{"compound": "Si–C bond hydrolysis of the low-k SiCOH model cluster SiF3-CH3 in liquid water", "system": "extra explicit H2O: 2, medium: pure water, mechanism: associative", "method": "LC-ωPBE-D3(BJ)/SMD//B3LYP-D4", "remark": "this method missed its lab check", "effective activation Gibbs energy at 25 °C (maximum rise above the lowest preceding minimum, reactants included) [kJ mol⁻¹]": 155.0, "log10 of the per-bond transition state theory rate in s⁻¹ at 25 °C in pure H2O": -14.4}
{"compound": "first transition state in the aqueous oxidation of the Ge-Si bond of Ge(SiH3)(OH)2-SiH3 (a cluster model of SiGe) by H2SO5", "system": "3 further explicit waters, etchant at 1 mol/L, its parts already together, multistep oxidation; at this point: Ge-O forms and H transfer", "method": "B3LYP-D4/C-PCM", "Ge–Si_LG distance (LG: leaving group) [angstrom]": 2.406, "imaginary frequency (absolute value) [1/cm]": 381, "Ge···O distance for the bond being formed [angstrom]": 2.150, "angle θ between the incipient bond and the bond to the leaving group (LG) [°]": 90}
{"compound": "hydrogen–helium neutral-atom pair in isolation", "system": "ΔE = E_pair − ΣE_atom, lowest electronic state identified", "method": "scalar-relativistic LDA", "remark": "not checked against measurements", "potential energy of interaction with the atoms 0.25 Å apart [eV]": 39.47, "potential energy of interaction with the atoms 0.3 Å apart [eV]": 26.98, "potential energy of interaction with the atoms 0.35 Å apart [eV]": 19.29, "potential energy of interaction with the atoms 0.4 Å apart [eV]": 14.36, "potential energy of interaction with the atoms 0.45 Å apart [eV]": 11.05, "potential energy of interaction with the atoms 0.5 Å apart [eV]": 8.740}
{"compound": "NH2/H-terminated AlN(10-10) (one NH2 per surface Al, one H per surface N)", "system": "etch step *Al + *NH2 + HF(g) + HF(g) → *Al-F + HF(g) + NH3(g) (HF turning NH2 into NH3, with a second HF as the proton's relay), 0.93 nm² supercell", "method": "r²SCAN+rVV10", "calculated band gap of the thin slab before the reaction step, including surface states [eV]": 4.14, "calculated gap between the highest occupied and lowest unoccupied levels of the thin slab, surface states included, after the step and loss of any gaseous product [eV]": 4.18}
{"compound": "amorphous Ga-Zn oxide (Ga:Zn = 1:5)", "system": "Zn atom (bonded to 4 O; 2.55 Å from the defect) at an O vacancy holding two H (charge +2; as one H on metal and a hydroxyl; the missing O was bonded to 2 Ga and 1 Zn; nearest metals Ga at 1.4 Å, Zn at 1.9 Å, Ga at 2.3 Å, Zn at 3.6 Å and Zn at 3.6 Å)", "method": "HSE06 on r²SCAN geometries", "remark": "such values missed their lab check; a learned potential made the glass; includes a lasting rearrangement of the glass", "⁶⁷Zn quadrupole coupling constant (C_Q) [MHz]": 23.2}
{"compound": "gaseous Cu(OH)2", "system": "name: dihydroxocopper", "method": "ωB97X-D3(BJ)", "zero-point energy EZP [eV]": 0.708, "harmonic frequency of the softest vibrational mode [1/cm]": 104, "ω_max (harmonic) [1/cm]": 3888}
{"compound": "wurtzite-structure AlN containing 8.33 at.% zinc and 8.33 at.% germanium relative to total cations", "system": "no applied stress, one SQS realization with cell contents Al40Zn4Ge4N48", "method": "LDA", "remark": "not checked against measurements", "lattice parameter a [angstrom]": 3.099, "unit-cell parameter c [angstrom]": 4.984}
{"compound": "perovskite modification of CaTiO3", "system": "(110)-oriented film under -2% biaxial strain, Pnma phase, pseudocubic axes with a ≤ b, single domain, constant strain, T = 0 K", "method": "PBEsol", "remark": "the same calculation in r2SCAN+rVV10 missed its lab check; a very soft mode makes the permittivity uncertain normal to the film; functionals disagree over twofold along one direction; r2SCAN+rVV10 overestimates undoped CaTiO3's permittivity", "mean static dielectric constant ε0": 1330, "static k value in the film thickness direction": 2270, "static dielectric constant along a": 1950, "b-axis static dielectric constant": 1950, "static εr along c": 89.8}
{"compound": "amorphous In-Ga-Zn oxide (In:Ga:Zn = 3:1:1)", "system": "In atom (bonded to 6 O; 3.37 Å from the defect) at an O vacancy (charge +2; the missing O was bonded to 1 In and 2 Ga; nearest metals Ga at 2.0 Å, In at 2.1 Å, Ga at 2.3 Å, Zn at 2.7 Å and In at 3.4 Å)", "method": "r2SCAN", "remark": "not checked against measurements; a learned potential made the glass; without the cell's charged background, about 0.2 eV higher per unit of positive charge; with the core hole its sign may differ", "In 1s BE shift (initial state only) vs. mean In BE of the defect-free film [eV]": 0.00, "defect-induced initial-state shift in the In 1s binding energy of the same atom [eV]": -0.03}
{"compound": "cubic Cu", "space_group": "Fm-3m", "system": "brittle cleavage along a (111) sheet of Ru solutes occupying Cu lattice sites, Ru areal density 4.52 nm⁻², i.e. 1 per 4 in-plane primitive cells, uncharged cell, interlayer spacing 2.06 Å at the cut", "method": "PBEsol on rescaled r²SCAN geometries", "remark": "not checked against measurements; may be of another magnetic state", "change in work of separation per Ru solute atom vs. the undoped crystal, without surface relaxation [eV]": 0.39, "peak cohesive stress in unrelaxed cleavage, approximated by the stress at r2SCAN's peak-stress opening [GPa]": 26.4, "peak traction change Δσ_max/σ_max,0 relative to the pure crystal (estimated at the r²SCAN peak opening) [%]": 11.5}
{"compound": "the aqueous conversion of [Zn(C3H2O4)(H2O)4] (octahedral, singlet, ligand bound by 2 carboxyl O) to [Zn(C3H2O4)(H2O)3] (trigonal bipyramidal, singlet, ligand bound by 2 carboxyl O)", "system": "balanced by liquid water; ligand, in any protonation state: malonate", "method": "PBE0-D3(BJ)/SMD//B3LYP-D4 with no outer waters", "remark": "not checked against measurements", "ΔG°(25 °C) [kJ mol⁻¹]": -1.1}
{"compound": "Cl-covered Si(001)-2×1", "system": "reaction SiH4(g) + Cl* → SiH3* + HCl(g) (exchange with a surface group; the two bonds swap partners) at a surface Si atom, 2.36 nm² cell", "method": "ωB97M-V//r²SCAN+rVV10", "remark": "not checked against measurements; other bonds change too", "energy of reaction between isolated reactants and isolated products [eV]": 0.60, "reaction energy from separated reactants to adsorbed products, before desorption [eV]": 0.67}
{"compound": "amorphous Ga2O3", "system": "Ga atom (bonded to 5 O; to 4 O without the defect; 3.56 Å from the defect) at an O vacancy (charge +2; the missing O was bonded to 3 Ga; nearest metals Ga at 1.9 Å, Ga at 2.1 Å, Ga at 2.3 Å, Ga at 3.0 Å and Ga at 3.1 Å)", "method": "r2SCAN", "remark": "not checked against measurements; a learned potential made the glass; includes a lasting rearrangement of the glass; without the cell's charged background, about 0.2 eV higher per unit of positive charge; with the core hole its sign may differ", "Ga 1s BE shift (initial state only) vs. mean Ga BE of the defect-free film [eV]": 0.17, "defect-induced initial-state shift in the Ga 1s binding energy of the same atom [eV]": 0.14}
{"compound": "CH2C(CH)NH2 on β-Mo2N(001) with both Mo and N atoms in the terminating layer", "method": "rev-vdW-DF2", "remark": "this method missed its lab check; the program warned about an electronic state", "ΔEf (vs. CH4(g), NH3(g), H2(g)) [eV]": 1.36}
{"compound": "α-quartz O2Si", "system": "As substitutional on O (AsO), N↑ − N↓ equivalent to 1 μB at q = 0 and 0 μB at q = -1", "method": "r2SCAN", "remark": "a lower state was found; such barriers missed their lab check, and real ones can be far lower", "classical electron capture barrier at charge 0 from the configuration coordinate diagram [eV]": 0.54, "Marcus barrier for electron capture in charge state 0 [eV]": 0.50}
{"compound": "Al(C2H5)F2* → Al(C2H5)F* + F* on Al/Rh-terminated RhAl(110)", "method": "optB88-vdW//rev-vdW-DF2", "remark": "the same calculation in rev-vdW-DF2 missed its lab check", "activation energy from the adsorbed reactant [eV]": 0.65, "transition-state energy relative to the gas-phase reactant [eV]": -1.38}
{"compound": "the gas-phase reaction Al(CH3)2Br → Al(CH3)2 + Br", "method": "a collision-limit estimate on ωB97M-V//PBE0-D3(BJ) with Lindemann falloff", "remark": "not checked against measurements", "log10 of an upper bound on the rate constant in s⁻¹ at 300 °C, in 100 Pa of N2": -24.2}
{"compound": "parallel bilayer of CdI2-type ZnCl2 on H-MoTe2 sliding from AbA BcA to AbA CaB stacking", "system": "stacking sequence read from the bottom up, capital letters denote anions, lattice-matched by strain", "method": "LDA", "remark": "not checked against measurements", "unit-cell parameter [angstrom]": 3.465, "change in the potential step ΔV = V(vacuum above) − V(vacuum below) [mV]": 34.0, "switchable P_2D (half the absolute change in vertical dipole per area) [pC/m]": 0.150, "sliding barrier (out of AbA BcA stacking) [meV per unit cell]": 17.84, "sliding barrier per area (out of AbA BcA stacking) [meV/Å²]": 1.716, "energy barrier along the sliding pathway from the AbA CaB-stacked structure [meV per unit cell]": 3.63}
{"compound": "gaseous VCl3(NCO)", "system": "name: trichloro(isocyanato)vanadium", "method": "ωB97M-V//ωB97X-D3(BJ)", "remark": "not checked against measurements; far from the other functionals", "adiabatic electron affinity [eV]": 4.30, "first VDE of the corresponding monoanion [eV]": 4.80}
{"compound": "wurtzite GaN", "system": "stress-free", "method": "r²SCAN+rVV10", "lattice parameter a [angstrom]": 3.177, "unit-cell parameter c [angstrom]": 5.174}
{"compound": "amorphous In-Ga-Zn oxide (In:Ga:Zn = 4:2:3)", "system": "Zn atom (neighbours O at 1.87, 1.89 and 2.09 Å; nearest metal Ga at 2.97 Å; 2.06 Å from the defect) at an O vacancy (charge +1; the missing O was bonded to 1 In, 1 Ga and 2 Zn; nearest metals Ga at 1.7 Å, Zn at 2.1 Å, Zn at 2.2 Å, In at 2.4 Å and Zn at 3.5 Å)", "method": "r2SCAN", "remark": "not checked against measurements; a learned potential made the glass; the isotropic part lacks core polarization; this form is never the stable one in HSE06", "⁶⁷Zn isotropic hf coupling [MHz]": 17.3, "smallest-magnitude principal value of the ⁶⁷Zn hyperfine tensor [MHz]": 10.1, "⁶⁷Zn hyperfine tensor eigenvalue of second-largest magnitude [MHz]": 16.3, "⁶⁷Zn HFC tensor principal value of greatest magnitude [MHz]": 25.6}
{"compound": "MoSi2", "space_group": "I4/mmm", "system": "Ti on Si's site, rich limits set by the pure elements or spontaneous vacancies, ignoring other compounds", "method": "optB86b-vdW on r²SCAN geometries", "remark": "not checked against measurements; may not be converged with the cell's size", "dissolution energy of Ti from bulk Ti (Mo-rich) [eV]": 0.13, "dissolution energy of Ti from bulk Ti (Si-rich) [eV]": 0.81}
{"compound": "bare a-HfO2 slab", "system": "etch step *HfBr2 + HBr(g) → *HfBr2-Br + H (on 1 O) (HBr splitting its H-Br bond; once the site has reacted with 2 HBr), surface unit cell of 1.19 nm²", "method": "r²SCAN+rVV10", "remark": "not checked against measurements; one patch of a glass that a learned potential made; other bonds change too; the product isn't quite the equation's", "reaction energy from the separated reactants to the product [eV]": -1.81}
{"compound": "aqueous cleavage of the Si-O bond of Si(CH3)-O at a corner of the cage Si4O6, whose other corners bear H (a cluster model of a low-k organosilicate) by OH⁻", "system": "associative attack at 1 molar etchant, with 3 more water molecules included explicitly", "method": "PBE0-D3(BJ)/SMD//B3LYP-D4", "remark": "this method missed its lab check; the change with temperature is unreliable", "decadic logarithm of the Eyring–Polanyi rate per bond in s⁻¹ at 80 °C with etchant at 1 mol dm⁻³": 3.1}
{"compound": "amorphous Al2O3 with 7.2 OH per nm²", "system": "reaction SiMe2(NMe2)2 → SiMe2(NMe2)* + NMe2* (SiMe2(NMe2)2 = bis(dimethylamino)dimethylsilane), 1.11 nm² cell", "method": "optB88-vdW//r²SCAN+rVV10", "remark": "not checked against measurements; a product has no bond to the surface, and might desorb; one patch of a glass that a learned potential made; other bonds change too; the slab has a lower form", "reaction energy from the separated reactants to the adsorbed products, with the surface annealed [eV]": -1.60}
{"compound": "the gas-phase reaction Ta((CH3)3CN)(N(CH3)2)3 → TaH((CH3)3CN)(N(CH3)2)2 + CH3NCH2", "method": "ωB97M-V//PBE0-D3(BJ)", "remark": "this method missed its lab check on main-group barriers", "ΔH‡ at 298 K for one step [kJ mol⁻¹]": 184.7}
{"compound": "an isolated pair of neutral He and Mn atoms", "system": "lowest electronic state found, classical scattering by the repulsive part of the potential, He striking Mn at rest, by laboratory energy", "method": "scalar-relativistic r²SCAN", "remark": "not checked against measurements", "nuclear stopping power per unit atomic number density at 107 eV [eV Å²]": 16.2, "nuclear stopping power per unit atomic number density at 322 eV [eV Å²]": 23.0, "nuclear stopping power per unit atomic number density at 1073 eV [eV Å²]": 30.0, "nuclear stopping power per unit atomic number density at 3219 eV [eV Å²]": 30.2}
{"compound": "oxygen vacancy (V_O) in amorphous indium gallium zinc oxide with In:Ga:Zn = 4:1:1", "system": "average over samples", "method": "DD-PBE0", "remark": "a learned potential made the glass; not checked against measurements", "percolation threshold energy for long-range hopping above the most stable site, charge state +2 [eV]": 1.40}
{"compound": "MgCu2", "space_group": "Fd-3m", "method": "RPBE", "remark": "not checked against measurements", "AFS (sum of spin-up and spin-down) [Å⁻²]": 35.8, "average carrier speed at the Fermi level [×10⁵ m/s]": 9.48, "g(EF), electronic density of states per atom at the Fermi level [states/(eV atom)]": 0.380}
{"compound": "the reaction MeCpH* → (MeCp)* + H* on Rh(111)", "system": "MeCpH: 1-methylcyclopentadiene", "method": "rev-vdW-DF2", "remark": "this method missed its lab check", "activation energy from the adsorbed reactant [eV]": 0.32, "transition-state energy relative to the gas-phase reactant [eV]": -2.06}
{"compound": "bare Mo(110) surface", "system": "reaction Hf(NMe2)4 → Hf(NMe2)3* + NMe2* (Hf(NMe2)4 = tetrakis(dimethylamido)hafnium) at a full inhibitor layer of pyridine (bound by pyridine → C5H4N* + ½ H2; 4.6 per nm²), less one molecule per cell,, at a gas pressure of 10 Pa, in a 1.54 nm² simulation cell", "method": "transition-state theory on optB88-vdW//r²SCAN+rVV10", "remark": "not checked against measurements; with estimated vibrations", "decadic logarithm of the rate coefficient in s⁻¹ for reaction out of the adsorbed state at 250 °C": -9.6}
{"compound": "the reaction SiBr2CH3* → CH3* + SiBr2* on Si-terminated TaSi2(10-12)", "method": "r²SCAN+rVV10//rev-vdW-DF2", "remark": "the same calculation in rev-vdW-DF2 missed its lab check", "activation energy from the adsorbed reactant [eV]": 0.84}